DFT results

## O8 Si1 Sn1 Ti1 Zr1 (P-1)
optB88-vdW results
remark: doubtful: the cell and its end members may not have kept one structure
enthalpy of mixing ΔH_mix from the C2/m end members TiSn2SiO8 and TiZr2SiO8: 12.52 meV atom⁻¹